Calculated properties

Compound, Symmetry, Case, Theory, Remark, Result, experiment
Zr₂Hf₃N₅, #166, biaxially strained by -0.75% in the (0001) plane, DFT (PBEsol), -, a-axis lattice constant 3.168 angstrom; c 39.44 angstrom; crystal density 11.46 g cm⁻³; nearest-neighbor distance averaged over all atoms 2.234 angstrom; minimum distance from Zr to its nearest neighbors 2.284 angstrom; d_max from Zr to its first coordination shell 2.290 angstrom, -
GaInSb₂, #156, biaxially strained by +1% in the (0001) plane, DFT (PBEsol), -, frequency of the lowest Γ-point optical mode (negative values denote imaginary frequencies) 31.01 cm^-1, -
4H-silicon carbide, -, uniaxially strained by +0.8% along [11̄00], DFT (r2SCAN), -, calculated direct band gap 3.742 eV, "unstrained SiC (cubic, F-43m): smallest direct gap = 6.0 eV (300 K)"
Ni₃PdSi₄, #6, uniaxially strained by -1.2% along [001], DFT (PBEsol), -, d_max from Pd to its first coordination shell 2.730 angstrom; avg. transverse strain ε_T 0.391 %, -
TlAgI₂, #140, biaxially strained by +1% in the (001) plane, DFT (PBEsol), -, total energy per atom referenced to zero strain 0.654 meV/atom; average in-plane stress (σ_xx + σ_yy)/2 (tensile > 0) 0.332 GPa, -
MoNi2Al, Fm-3m, -, PET-OMat-S (machine-learned potential), without LO-TO splitting, highest-frequency Γ mode without LO–TO splitting 294 cm^-1, -
WMoO₆, #99, biaxially strained by -2.4% in the (001) plane, DFT-LDA, -, total energy per atom referenced to zero strain 20.92 meV/atom; average in-plane stress (σ_xx + σ_yy)/2 (tensile > 0) -9.989 GPa, -
ZnGeO₂, #12, -, DFT-LDA, -, calculated electronic band gap 0.83 eV, -